{"compound": "orthorhombic H2S", "space_group": "Pbcm", "method": "r2SCAN+rVV10", "me* (DOS) [m_e]": 1.2, "effective conduction band density of states (300 K) [per cm³]": 3.1e+19, "energy separation between the two lowest conduction bands [eV]": 0.10, "valence-band hole effective mass [m_e]": 2.7, "density of states effective mass of holes [m_e]": 4.7, "effective density of states at the valence band edge at room temperature [per cm³]": 2.6e+20}
{"compound": "K5Na3Br8", "space_group": "R-3m", "method": "r2SCAN+rVV10", "me* (DOS) [m_e]": 0.37, "effective conduction band density of states (300 K) [per cm³]": 5.5e+18, "energy separation between the two lowest conduction bands [eV]": 1.36, "valence-band hole effective mass [m_e]": 3.0, "density of states effective mass of holes [m_e]": 5.2, "effective density of states at the valence band edge at room temperature [per cm³]": 3e+20}
{"compound": "CrMn2Si6", "space_group": "C222", "method": "r²SCAN", "me* (DOS) [m_e]": 5.2, "effective conduction band density of states (300 K) [per cm³]": 2.9e+20, "separation between the lowest conduction band and the next one of the same spin [eV]": 0.15, "valence-band hole effective mass [m_e]": 2.1, "density of states effective mass of holes [m_e]": 6.9, "effective density of states at the valence band edge at room temperature [per cm³]": 4.5e+20}
{"compound": "K2CuSb", "space_group": "Cmcm", "method": "r2SCAN+rVV10", "me* (DOS) [m_e]": 0.51, "effective conduction band density of states (300 K) [per cm³]": 9.2e+18, "energy separation between the two lowest conduction bands [eV]": 0.36, "valence-band hole effective mass [m_e]": 1.9, "density of states effective mass of holes [m_e]": 1.7, "effective density of states at the valence band edge at room temperature [per cm³]": 5.7e+19}
{"compound": "rhombohedral Hf3ZrS8", "space_group": "R-3m", "method": "r2SCAN+rVV10", "me* (DOS) [m_e]": 1.2, "effective conduction band density of states (300 K) [per cm³]": 3.3e+19, "energy separation between the two lowest conduction bands [eV]": 0.00, "valence-band hole effective mass [m_e]": 0.87, "density of states effective mass of holes [m_e]": 3.0, "effective density of states at the valence band edge at room temperature [per cm³]": 1.3e+20}
{"compound": "rhombohedral AgCuF6", "space_group": "R-3", "method": "r²SCAN", "me* (DOS) [m_e]": 7.7, "effective conduction band density of states (300 K) [per cm³]": 5.3e+20, "separation between the lowest conduction band and the next one of the same spin [eV]": 0.00, "energy of the opposite-spin conduction band minimum above the CBM [eV]": 0.28, "valence-band hole effective mass [m_e]": 2.2, "density of states effective mass of holes [m_e]": 3.7}
{"compound": "triclinic C17H14O3S", "space_group": "P-1", "method": "r2SCAN+rVV10", "me* (DOS) [m_e]": 6.4, "effective conduction band density of states (300 K) [per cm³]": 4.1e+20, "energy separation between the two lowest conduction bands [eV]": 0.04, "valence-band hole effective mass [m_e]": 3.6, "density of states effective mass of holes [m_e]": 3.2, "effective density of states at the valence band edge at room temperature [per cm³]": 1.4e+20}
{"compound": "monoclinic BiSc3S6", "space_group": "P2_1/m", "method": "r²SCAN", "me* (DOS) [m_e]": 1.9, "effective conduction band density of states (300 K) [per cm³]": 6.7e+19, "energy separation between the two lowest conduction bands [eV]": 0.12, "valence-band hole effective mass [m_e]": 0.98, "density of states effective mass of holes [m_e]": 1.5, "effective density of states at the valence band edge at room temperature [per cm³]": 4.6e+19}